Calculated properties

DFT (r2SCAN) gives Zr2AlN MAX phase a wavelength of the reflectance dip of 620 nm and a reflectivity at the bottom of the spectral dip of 47 %.
DFT (r2SCAN) predicts that PtCuIn [No. 129] has an imaginary part of the interband dielectric function at 0.5 eV of 139, an imaginary part of the interband dielectric function at 0.75 eV of 75, an imaginary part of the interband dielectric function at 1 eV of 36, an imaginary part of the interband dielectric function at 1.25 eV of 18, an imaginary part of the interband dielectric function at 1.5 eV of 11 and an imaginary part of the interband dielectric function at 2 eV of 8.9.